Calculated properties

hybrid DFT (HSE06) run on TiHfBa₂O₆ [No. 225] finished: calculated min. direct gap = 4.03 eV, calculated band gap in the presence of spin-orbit coupling = 4.00 eV, density = 7.34 g/cm³, energy relative to the most stable decomposition products = 5 meV per atom; vs measured: BaHf0.5Ti0.5O3 (alloy, amorphous): optical gap = 4.6 eV (film, direct allowed transition fit, spectroscopic ellipsometry)
hybrid DFT (HSE06) run on NdCsS₂ [No. 194] (remark: 4f levels left out) finished: calculated min. direct gap = 3.54 eV, calculated band gap in the presence of spin-orbit coupling = 3.05 eV
hybrid DFT (HSE06) run on cadmium fluorosulfate [No. 147] finished: calculated min. direct gap = 7.38 eV, calculated band gap in the presence of spin-orbit coupling = 6.55 eV
hybrid DFT (HSE06) run on BiInS2 [P21/m] finished: calculated min. direct gap = 0.19 eV, calculated band gap in the presence of spin-orbit coupling = 0.00 eV
hybrid DFT (HSE06) run on GaTiTaO6 [P42nm] finished: calculated min. direct gap = 3.56 eV, calculated band gap in the presence of spin-orbit coupling = 3.56 eV, density = 6.84 g/cm³, energy relative to the most stable decomposition products = 34 meV per atom
hybrid DFT (HSE06) run on SnLiRbO₂ [No. 12] finished: calculated min. direct gap = 2.41 eV, calculated band gap in the presence of spin-orbit coupling = 2.39 eV
hybrid DFT (HSE06) run on InCd₂AgSe₄ [No. 121] finished: calculated min. direct gap = 1.17 eV, calculated band gap in the presence of spin-orbit coupling = 1.08 eV
hybrid DFT (HSE06) run on Sn₂ZrS₄ [No. 55] finished: calculated min. direct gap = 1.48 eV, calculated band gap in the presence of spin-orbit coupling = 1.48 eV
hybrid DFT (HSE06) run on GaZnAgTe₃ [No. 8] finished: calculated min. direct gap = 0.97 eV
hybrid DFT (HSE06) run on yttrium selenate [No. 60] finished: calculated min. direct gap = 6.44 eV, density = 3.24 g/cm³, energy relative to the most stable decomposition products = -66 meV per atom
hybrid DFT (HSE06) run on Al₂HgS₂ [No. 166] finished: calculated min. direct gap = 1.35 eV, calculated band gap in the presence of spin-orbit coupling = 1.07 eV
hybrid DFT (HSE06) run on CuLuO₂ [No. 166] finished: calculated min. direct gap = 4.09 eV, calculated band gap in the presence of spin-orbit coupling = 3.84 eV, density = 7.65 g/cm³, energy relative to the most stable decomposition products = -6 meV per atom
hybrid DFT (HSE06) run on SnAg₂Te₂Se [No. 36] finished: calculated min. direct gap = 0.53 eV, calculated band gap in the presence of spin-orbit coupling = 0.36 eV
hybrid DFT (HSE06) run on AlGaZnS₄ [No. 82] finished: calculated min. direct gap = 4.13 eV, calculated band gap in the presence of spin-orbit coupling = 4.11 eV
DFT (r2SCAN) run on Na₄AlTiGe₂O₁₂P [No. 9] finished: calculated min. direct gap = 3.34 eV
r2SCANh run on MoCu₂O₄ [No. 15], spin-paired calculation finished: calculated min. direct gap = 2.46 eV, density = 4.89 g/cm³
hybrid DFT (HSE06) run on Cu2SnSeS2 [Cc] finished: calculated min. direct gap = 0.58 eV, calculated band gap in the presence of spin-orbit coupling = 0.58 eV
hybrid DFT (HSE06) run on In₂Zn₅Te₈ [No. 119] finished: calculated min. direct gap = 1.46 eV, calculated band gap in the presence of spin-orbit coupling = 1.20 eV
hybrid DFT (HSE06) run on In₂TeSe₂ [No. 9] finished: calculated min. direct gap = 0.92 eV, calculated band gap in the presence of spin-orbit coupling = 0.86 eV
hybrid DFT (HSE06) run on Be₂GeSiN₄ [No. 82] finished: calculated min. direct gap = 4.83 eV
hybrid DFT (HSE06) run on CdCu₂GeTe₃S [No. 8] finished: calculated min. direct gap = 0.83 eV
hybrid DFT (HSE06) run on LiScSe₂O₈ [No. 82] finished: calculated min. direct gap = 5.42 eV
hybrid DFT (HSE06) run on AuW23N48 [P1] finished: calculated min. direct gap = 0.35 eV
hybrid DFT (HSE06) run on rhombohedral Sb2Te3 [R-3m] finished: calculated min. direct gap = 0.43 eV, calculated band gap in the presence of spin-orbit coupling = 0.00 eV; vs measured: band gap = 0.3 eV (tetradymite, 298 K)